CsBa3CN5F4 (P-421m, No. 113) by DFT-HSE06 -> theoretical least direct gap 4.08 eV
Ba11Sb4Te5 (Cc, No. 9) by DFT-HSE06 -> theoretical least direct gap 1.69 eV, theoretical band gap with spin-orbit coupling 1.53 eV
bixbyite-type Fe2O3 by r2SCAN+U -> theoretical least direct gap 2.12 eV [experiment: Fe2O3 (corundum, R-3c): smallest direct gap = 2.58 eV (photoelectrochemical spectral response)]
beta-Mo2NdRbO8 by DFT-HSE06 (remark: 4f levels left out) -> theoretical least direct gap 5.11 eV